{"formula": "a-InGaZnO₄ (low density, 5.53 g/cc)", "case": "O atom (bonded to 1 Ga and 3 Zn; 3.87 Å from the defect) at an O vacancy holding two H (charge 0; as two H on metals; the missing O was bonded to 4 In; nearest metals In at 2.1 Å, In at 2.3 Å, In at 2.3 Å, In at 2.5 Å and Zn at 3.5 Å)", "xc": "LAK on r2SCAN geometries", "remark": "such values missed their lab check; a learned potential made the glass; the structure isn't a minimum in HSE06", "oxygen-17 quadrupolar coupling C_Q [MHz]": 3.79}